DFT results

A Zn atom (with a share of the trapped electrons; neighbours O at 1.93, 2.00 and 2.08 Å; nearest metal In at 2.52 Å; 1.8 Å from the defect) at an O vacancy holding one H (charge -1; as H on metal; the missing O was bonded to 1 In, 1 Ga and 1 Zn; nearest metals Zn at 1.8 Å, In at 1.8 Å, In at 2.8 Å, In at 2.9 Å and Ga at 3.1 Å) in amorphous InGaZnO_x (In/Ga/Zn molar ratio 4/2/3) was studied in LAK on r²SCAN geometries (remark: such values missed their lab check; a learned potential made the glass; metals trap two of the electrons, and in HSE06 such forms are almost never as stable as charge +1), where its ⁶⁷Zn NMR quadrupolar coupling parameter C_Q equals 16.5 MHz and its EFG asymmetry parameter η equals 0.51.
A Zn atom (bonded to 4 O at 1.91 to 2.07 Å) in amorphous form of InGaZnO4 (melt-quench model no. 1, without defects) was studied in HSE06 on r²SCAN geometries (remark: such values missed their lab check; a learned potential made the glass), where its ⁶⁷Zn NMR quadrupolar coupling parameter C_Q equals 15.9 MHz.